Simulation summary

a-InGaZnO4 cooled at a rate of 270 × 10¹² K/s, Ga atom (bonded to 4 O; 2.95 Å from the defect) at interstitial H (charge -1; as a hydroxyl; nearest metals Zn at 2.5 Å, In at 2.7 Å, Ga at 2.9 Å, In at 3.0 Å and In at 3.0 Å)
functional: HSE06 on r2SCAN geometries
remark: such values missed their lab check; a learned potential made the glass; it may ionize in a larger cell; metals trap two of the electrons, and in HSE06 such forms are almost never as stable as charge +1
quadrupole coupling C_Q of ⁷¹Ga: 19.0 MHz

orthorhombic iridium germanide IrGe [Pnma], r2SCAN structure, axes b < a < c
functional: LAK
ballistic conductance per area (across the (111) plane): 0.741 ×10¹⁵ S/m²

cubic carbon [Fd-3m], Al_C, charge +1, spin 1, about C3v symmetry, nucleus: C with 3 C at 1.49 to 1.50 Å and 1 Al at 1.81 Å, with the most spin, mean of 3 alike
functional: HSE06
remark: probably depends on the cell's size
principal ¹³C hyperfine value (smallest in size): -0.15 MHz
principal ¹³C hyperfine value (middle in size): -1.35 MHz
principal ¹³C hyperfine value (largest in size): 45.1 MHz
core-polarization part of the isotropic ¹³C hyperfine coupling: -18.2 MHz

gaseous Ge(vinyl), name: vinylgermanium
functional: ωB97X-D3(BJ)
zero-point energy: 1.120 eV
lowest harmonic wavenumber: 188 cm-1
highest harmonic wavenumber: 3199 cm-1